Computed values

## La3YB4S12 [No. 6]
HSE06 results
calculated min. direct gap: 2.675 eV

## ordered AlP0.6As0.4 [No. 44]
optB88-vdW results
volume per atom: 22 Å³/atom

## BaZn2Si2 [No. 139]
PBEsol results
bulk resistivity at room temperature: 22 micro-ohm cm

## Ba3Y [No. 123]
PBEsol results
electronic DOS in a window of about ±0.2 eV centered on the Fermi energy: 1.403 states/eV per atom
polarization-averaged intraband plasma energy: 2.533 eV
ab-plane unscreened plasma frequency: 2.535 eV
c-axis unscreened plasma energy: 2.530 eV
orientationally averaged ρλ figure of merit: 23.42 10⁻¹⁶ Ω m²
bulk resistivity × MFP, basal plane: 24.91 10⁻¹⁶ Ω m²

## CdCN2 (cadmium carbodiimide) [No. 122]
r²SCAN results
formation energy per atom: 0.0 eV per atom

## PdPt2As2 [No. 166], on the lattice of PdPt2Sb2
r²SCAN results
remark: without LO-TO splitting
highest Γ-point phonon frequency: 176 1/cm

## Mg2Zn3STe4 [No. 160], +0.5% biaxial strain in the (11-20) plane
PBEsol results
remark: without LO-TO splitting
highest Γ-point phonon frequency: 352 1/cm

## WPdPt [Cmcm], +3.6% biaxial strain in the (100) plane, other dimensions held
revTPSS results
electronic DOS in a window of about ±0.2 eV centered on the Fermi energy: 0.681 states/eV per atom